Pca2_1 ZrO2 (110) slab in vacuum (8 cation layers), c is the polar axis, 3 O exchanged for 2 N, 1× per 37 Å² on each surface
functional: HSE06 on r2SCAN+rVV10 geometries
remark: not checked against measurements
surface energy (mean of both faces, relative to the crystal and free NH3 and H2O at 0 K): 3.3 J/m2
energy relative to the bulk monoclinic (P21/c) phase and free NH3 and H2O at 0 K: 1026.2 meV per cation
energy of the crystal that it was cut from relative to the bulk monoclinic (P21/c) phase: 62.7 meV per cation
energy change from the bare film (per 3 O replaced by 2 N, taking up NH3 and giving off H2O, negative if favorable): 4.160 eV
magnitude of the difference between its faces' vacuum levels: 0.00 eV
change in ionisation energy from the bare film (from the bulk band edge, mean of both faces): -0.20 eV

free-standing (011) slab of antipolar orthorhombic (Pbca) HfO2 with 8 cation layers, orientation given for a 10.0 × 5.2 × 5.0 Å bulk cell, each surface carrying 3 adsorbed H2O per 72 Å²
functional: r2SCAN on r2SCAN+rVV10 geometries
remark: the same calculation in r2SCAN+rVV10 missed its lab check
surface energy (mean of both faces, relative to the crystal and free H2O at 0 K): 0.5 J/m2
energy change from the bare film (per H2O taken up, negative if favorable): -2.077 eV

a free-standing (001) film of 6 cation layers cut from antipolar orthorhombic (Pbca) Hf0.5Zr0.5O2, indexed on a 10.0 × 5.2 × 5.1 Å cell, Hf and Zr in alternate planes, with 5 H2O taken up on each face per 53 Å² cell
functional: r2SCAN+rVV10
remark: this method missed its lab check
surface energy (mean of both faces, relative to the crystal and free H2O at 0 K): -0.4 J/m2
energy change from the bare film (per H2O taken up, negative if favorable): -1.645 eV

substrate-free TiO2 film (tetragonal rutile, P42/mnm) with (100) orientation and 3 layers of cations, clean surface
functional: one-shot HSE06 on r2SCAN+rVV10 orbitals and geometries
remark: not checked against measurements
surface energy (mean of both faces): 0.9 J/m2